DFT results

Compound & Space group & experiment & Method & Calculated VBM–CBM gap [eV] \\
\hline
SiO$_2$ & C2/c & SiO2 (phase not stated): band gap = 9.0 eV (indirect) & PBE0@PBE & 8.3 \\